{"compound": "PtNi₄(110) surface", "space_group": "I4/m", "system": "Ni termination above Ni and Pt", "method": "r2SCAN", "surface energy per unit area [J/m2]": 2.47}
{"compound": "AlMn₂C(10-10) surface", "space_group": "P6₃/mmc", "system": "Al (out of Mn₂Al) termination above 2 Mn (out of Mn₂Al) and 2 C", "method": "r2SCAN", "surface energy per unit area [J/m2]": 1.71}
{"compound": "TaLuO₄(112) surface", "space_group": "I4₁/a", "system": "O termination above 2 O, O and Lu₂Ta₂", "method": "r2SCAN", "surface energy per unit area [J/m2]": 1.36}
{"compound": "α-SrSi₂(100) surface", "system": "Si termination above Sr", "method": "r2SCAN", "surface energy per unit area [J/m2]": 0.93}
{"compound": "WY₂O₆(010) surface", "space_group": "P2₁2₁2₁", "system": "half a layer of Y termination above 4 O, 3 O, YO, Y, 3 O, W₂O, W₂O, 3 O, Y, YO, 3 O, 4 O, 4 Y and 4 O", "method": "r2SCAN", "surface energy per unit area [J/m2]": 1.14}
{"compound": "PdRh₂Mg₈(112) surface", "space_group": "C2/m", "system": "Mg termination above Mg₆Rh₂Pd", "method": "r2SCAN", "surface energy per unit area [J/m2]": 1.04}
{"compound": "Sn₅Co₂La₄(001) surface", "space_group": "C2/m", "system": "Sn termination above 2 La", "method": "r2SCAN", "surface energy per unit area [J/m2]": 1.08}
{"compound": "Ag₃F₄(10-10) surface", "space_group": "P6₃/m", "system": "Ag termination above AgF₂", "method": "r2SCAN", "surface energy per unit area [J/m2]": 0.36}
{"compound": "C₃₀H₂₆Cu₃N₄O₁₀(01-1) surface", "space_group": "P-1", "system": "H (out of CH) termination above H (out of CH₂), half a layer of H, C, C (out of CH) and 2 H", "method": "r2SCAN+rVV10", "surface energy per unit area [J/m2]": 0.10}
{"compound": "Fe₂ErSi₂(103) surface", "space_group": "I4/mmm", "system": "Fe termination above Si", "method": "r2SCAN", "surface energy per unit area [J/m2]": 1.68}
{"compound": "LaCuOS", "space_group": "P4/nmm", "system": "(102) surface, ending in CuO over LaS", "method": "r2SCAN", "surface energy per unit area [J/m2]": 0.65}
{"compound": "AlMn₃C(110) surface", "space_group": "Pm-3m", "system": "half a layer of Mn termination above MnAlC", "method": "r2SCAN", "surface energy per unit area [J/m2]": 2.08}